{"formula": "SiF₂* → SiF* + F* on Mo(110) already carrying 10.7 × 10¹⁴ O adatoms/cm²", "case": "slab area 1.12 × 10⁻¹⁴ cm² per cell", "xc": "harmonic transition-state theory on r2SCAN+rVV10//rev-vdW-DF2", "remark": "the same calculation in rev-vdW-DF2 missed its lab check on clean surfaces' barriers; the layer has a lower arrangement that the search missed; the layer rearranges into a higher form than its reference, and a lower one may exist; any barrier to entering the layer is left out", "log10 of the reaction probability per collision from the gas (300 °C, if the layer doesn't block it)": 0.0}